Simulation summary

Task: estimate the PET-OMat-S (machine-learned potential) result for CoNiAl2 (P21) (remark: without LO-TO splitting).
Answer: highest phonon wavenumber at q = 0 (without LO–TO splitting) 395 cm^-1

Q: What does PET-OMat-S (machine-learned potential) give for CoNi2 (C2/m) (remark: without LO-TO splitting)?
A: The highest phonon wavenumber at q = 0 (without LO–TO splitting) is 288 cm^-1.

Task: estimate the PET-MAD-S 1.6 (machine-learned potential) result for CuInAl (Fmmm) (remark: without LO-TO splitting).
Answer: highest phonon wavenumber at q = 0 (without LO–TO splitting) 247 cm^-1

Task: estimate the PET-OMat-S (machine-learned potential) result for IrRhZnGe (F-43m) (remark: without LO-TO splitting).
Answer: highest phonon wavenumber at q = 0 (without LO–TO splitting) 201 cm^-1